[r²SCAN+rVV10] ScAs3Se6 (P-1): ΔHf = -0.51 eV/atom
[DFT (r2SCAN)] CrSi3 (C2/m): ΔHf = -0.08 eV/atom
[DFT (r2SCAN)] FeNbO4 (C2/m): ΔHf = -2.39 eV/atom
[DFT (r2SCAN)] CuHfF2 (P2/c): ΔHf = -2.50 eV/atom
[r²SCAN+U] Cr2TcO6 (P42/mnm): ΔHf = -2.05 eV/atom
[DFT (r2SCAN)] B6C (R-3m): ΔHf = 0.02 eV/atom
[DFT (r2SCAN)] Mg3Ru2In5 (P21): ΔHf = -0.10 eV/atom
[r²SCAN+U] Ti2O3 (Cmcm): ΔHf = -3.06 eV/atom; vs measured: Ti2O3 (β, R-3c): formation enthalpy = -1520.9 kJ/mol, or -3.1526 eV/atom (298 K)